{"compound": "ZrAg3Si", "space_group": "I4mm, #107", "method": "r2SCAN", "ρ [g/cm3]": 7.80, "signed distance to the hull of all other phases (positive above) [meV atom⁻¹]": 341, "cohesive energy per atom [eV atom⁻¹]": 3.85, "Fermi-level density of states [per eV per atom]": 0.43}
{"compound": "Cu2AuSn", "space_group": "Pmmn", "system": "(001) surface", "method": "r2SCAN", "work function φ [eV]": 4.48}